DFT results

amorphous SiO2 with 4.1 OH/nm², band of the O-H stretch of hydrogen-bonded OH bonded to Si (the higher in wavenumber of 2 such; 2 modes per cell) at the reacting site before the step O-H* + (O)2Hf(C5H5)(NMe2)* → (O)3Hf(C5H5)* + HNMe2 (earlier: HfCp(NMe2)3 binds at O-H and loses NMe2 as HNMe2, then the grafted group loses NMe2 as HNMe2 to another O-H), A_cell = 1.5 nm² by rev-vdW-DF2 (remark: such values missed their lab check in r2SCAN+rVV10; one small patch, and a learned potential made the glass) → intensity-weighted band center in the harmonic approximation 3449 cm^-1